According to r2SCAN, LiCuAl₂S₄ (I4̄, No. 82) has a formation energy of -1.2 eV per atom.
According to r2SCAN, Ac₂Ir (Pnma, No. 62) has a formation energy of -0.7 eV per atom.